DFT results

Within DFT-PBEsol, Ca2AuGa intermetallic [No. 38] is found to have a formation energy of -0.60 eV/atom.

Sc2AlInSe6 (scandium aluminum indium selenide) [No. 8] was studied in PET-MAD-S 1.6+D3(BJ) (machine-learned potential), where its formation energy equals -1.34 eV/atom.

CuAl2O4 (copper aluminum oxide) [No. 227] was studied in DFT-r2SCAN, where its formation energy equals -2.56 eV/atom. In the lab, CuAl2O4 (Fd-3m) shows a formation enthalpy of -1823 kJ/mol (298 K).

Within DFT-r2SCAN, SrMnNiAs2 (strontium manganese nickel arsenide) [No. 119] (remark: doubtful: it includes the strain energy of another functional's geometry) is found to have a formation energy of -0.77 eV/atom.

Within MACE-MPA-0 (machine-learned potential), TiAs (titanium arsenide) [No. 198] is found to have a formation energy of -0.83 eV/atom. Measurements on TiAs (P63/mmc) find a formation enthalpy of -149.7 kJ/mol.

LaYS3 (lanthanum yttrium sulfide) [No. 11] was studied in DFT-PBEsol, where its formation energy equals -2.19 eV/atom.

Sr4Sn4O11 (strontium tin oxide) [No. 6] was studied in DFT-r2SCAN, where its formation energy equals -2.36 eV/atom.

Cr4AgZnTe2Se6 [No. 160] was studied in DFT-r2SCAN, where its formation energy equals -0.66 eV/atom.

KLi2LuSb2 (potassium lithium lutetium antimonide) [No. 164] was studied in DFT-PBEsol, where its formation energy equals -0.73 eV/atom.

Zr3VS8 [R-3m] was studied in rVV10, where its formation energy equals -1.46 eV/atom.

Within BEEF-vdW, BaSn2Te3 (barium tin telluride) [No. 26] (remark: doubtful: it includes the strain energy of another functional's geometry) is found to have a formation energy of -0.75 eV/atom.

Within DFT-r2SCAN, Ba3Ag4In2 intermetallic [No. 12] is found to have a formation energy of -0.35 eV/atom.

Nb2Mo2WAl intermetallic [No. 8] was studied in PET-OMat-S (machine-learned potential), where its formation energy equals -0.06 eV/atom.

Ca3Pt3NiPd2Ge6 [F222] was studied in DFT-r2SCAN, where its formation energy equals -0.74 eV/atom.

Within DFT-r2SCAN, YFe2BSi [No. 107] is found to have a formation energy of -0.41 eV/atom.

YAu3 intermetallic [No. 59] was studied in DFT-PBEsol, where its formation energy equals -0.73 eV/atom.